Simulation summary

Compound & Space group & System & Theory & Result \\
\hline
ZrTaVIr3Sn2Bi & Cm & - & r2SCAN meta-GGA & theoretical band gap 0.8 eV \\
stannite-type CuZn$_{2}$InSe$_{4}$ (001) & - & - & r2SCAN meta-GGA & surface energy 0.6 J/m² \\
Mg$_{7}$Ga$_{8}$SnSe$_{12}$S$_{8}$ & Pm, no. 6 & without spin polarization & HSE06+D3 & volume 22 Å³ per atom \\
Mn$_{2}$CoNiGe$_{2}$ & P2$_{1}$/m, no. 11 & - & r2SCAN meta-GGA & largest atomic moment 3.69 μB; magnetisation 1.19 T; size of the spin polarisation at Fermi level 24 %; lead of parallel spins over the best other order 7 meV per magnetic atom \\
Hf$_{2}$MnAl$_{3}$ & R$\bar{3}$m, no. 166 & - & r2SCAN meta-GGA & net magnetic moment 0.0 μB per atom \\
Sc$_{5}$Zr$_{2}$B$_{13}$ (001) & Pm, no. 6 & - & r2SCAN meta-GGA & surface energy 2.5 J/m² \\
K$_{2}$ZnTe$_{2}$ & P4$_{2}$/mcm, no. 132 & - & r2SCAN+rVV10 & volume 34 Å³ per atom \\
Y2SiPoO4 & Pbcm & interstitial H & r2SCAN, against HSE06's band edges & defect's donor level, below the conduction-band bottom 1.55 eV; defect's acceptor level, above the valence-band top 0.82 eV; defect's deepest level, from the nearer band edge 0.82 eV; formation energy of interstitial H⁺ at the valence-band top 1.25 eV \\